Calculated properties

- MgTiNi2Bi2 (R3m), -1% biaxial strain in the (0001) plane: GGA-PBEsol atomic volume 19 Å³ per atom
- Si6TiWZr (No. 3), -0.75% equibiaxial strain in (001): GGA-PBEsol calculated VBM–CBM gap 0.0 eV
- BiGe2S5Sb, 2D slab, strained +0.75% along both in-plane axes: HSEsol calculated VBM–CBM gap 1.0 eV
- FeNi (No. 123), in the FePd lattice: GGA-PBEsol density of states within about 0.2 eV of the Fermi energy 0.854 states/eV per atom, average electron speed at the Fermi level 3.746 10⁵ m/s, degree of spin polarisation around EF -56.36 %, maximum site-projected spin moment 2.845 Bohr magnetons; vs measured: unstrained Fe0.5Ni0.5 (alloy, Fm-3m): ordered moment = 2.6 μB (for Fe, neutron diffraction and magnetometry)
- B1 lead monoselenide, +1.6% [110] uniaxial strain: LDA (remark: without LO-TO splitting) highest Γ-point phonon frequency 47 cm^-1; vs measured: unstrained PbSe (NaCl type, Fm-3m): zone-centre TO phonon = 44 cm⁻¹ (77 K)
- LaO3Sc (No. 161): GGA-PBEsol hole effective mass (harmonic mean over directions) 1.070 m_0
- AgC6 (No. 191): GGA-PBEsol mean nearest-neighbor separation 1.686 angstrom, lattice parameter a 4.249 angstrom, mean bond length between the Ag site and its 12 nearest neighbours 3.310 angstrom
- Al2O3 (aluminum(III) oxide) (No. 160): GGA-PBEsol lattice parameter a 3.020 angstrom, cell length c 17.34 angstrom, mass per unit volume 3.708 g/cm³, mean nearest-neighbor separation 1.870 angstrom; vs measured: Al2O3 (phase not stated): density = 3.99 g/cm³ (298 K, hexagonal)